In(EtCp) adsorbed on bare Cu(111), intact molecule, surface coverage 1.14 nm^-2 / r2SCAN+rVV10 (remark: this method missed its lab check) / E$_{ads}$ (negative for stable adsorption): -1.82 eV
isolated Ba⁰–Hg⁰ atom pair, lowest state found, classical two-body scattering using the repulsive portion of V(R), COM collision energy / scalar-relativistic LDA (remark: not checked against measurements) / diffusion cross-section Q⁽¹⁾ at E = 100 eV: 6.01 Å² / diffusion cross-section Q⁽¹⁾ at E = 300 eV: 3.94 Å² / diffusion cross-section Q⁽¹⁾ at E = 1000 eV: 2.32 Å² / diffusion cross-section Q⁽¹⁾ at E = 3000 eV: 1.30 Å²
dimer-reconstructed Si(100)-(2×1) surface with each dimer atom capped by one H, etch step (*Si)2(*SiH)SiCl + Cl(g) → Si-Cl-Si, with the radical bridging the two atoms whose bond has parted (Cl• breaking the Si-Si dimer bond), surface area of 1.18 nm² per cell / r2SCAN+rVV10 (remark: not checked against measurements; the product isn't quite the equation's; without the halogen atom's spin-orbit coupling) / E$_{rxn}$ at the lowest-energy site found, separated reactants → product: -1.90 eV
aqueous-phase ligand substitution [Cd(H$_2$O)$_7$]²⁺ + CH$_2$N$_5$⁻ → [Cd(CH$_2$N$_5$)(H$_2$O)$_5$]⁺ + 2 H$_2$O, ligand, in any protonation state: 5-aminotetrazolate / ωB97M-V/SMD//B3LYP-D4 with no outer waters (remark: this method missed its lab check; the method's mean absolute error on like measurements is 8.1 log units) / log K for binding at 25 °C: 5.1 / standard-state reaction Gibbs free energy (25 °C): -29.3 kJ/mol